## Eu2Mg4AgAu [Amm2, #38]
DFT (PBEsol) results
average distance d_avg from Ag to the 9 nearest atoms: 2.946 Å